Calculated properties

crystal, space group, system, theory, remark, result
Mg2ZnCdHg2Te6, Pmn2_1, 2 + 2 superlattice, DFT (r2SCAN), -, mh* (harmonic average over directions) 0.234 mₑ
GaAlP2, P-4m2, -, revPBE, -, mh* (harmonic average over directions) 0.278 mₑ
Sn4TeSeS6, C2, 2 + 2 superlattice, DFT-LDA, doubtful, mh* (harmonic average over directions) 1.874 mₑ
HgMgSe2, P6_3mc, -, MS2, -, mh* (harmonic average over directions) 0.171 mₑ
Mg3O2S, P-3m1, -, LDA (VWN), doubtful, mh* (harmonic average over directions) 0.478 mₑ
ScInB2O6, R-3, 1 + 1 superlattice, DFT (PBEsol), -, mh* (harmonic average over directions) 1.504 mₑ
3R-MoSSe, -, -, r2SCAN+rVV10, -, mh* (harmonic average over directions) 0.817 mₑ; shear modulus (VRH average) 36.11 GPa; aggregate Young's modulus Y (VRH) 88.59 GPa; second-order elastic constant C11 208.3 GPa; second-order elastic constant C12 53.57 GPa; second-order elastic constant C13 14.02 GPa
hafnium titanate, P-4m2, -, DFT (PBE), doubtful, mh* (harmonic average over directions) 1.155 mₑ
Y4AlInN6, Pmmn, 2 + 2 superlattice, DFT-LDA, -, mh* (harmonic average over directions) 0.432 mₑ
CdHgZn2S2Se2, P3m1, 1 + 1 superlattice, DFT-LDA, -, mh* (harmonic average over directions) 0.174 mₑ
Sc2AlGaN4, Cm, 1 + 1 superlattice, DFT (PBE), -, mh* (harmonic average over directions) 0.425 mₑ
RbLiSe, P4/nmm, -, DFT (r2SCAN), -, mh* (harmonic average over directions) 0.986 mₑ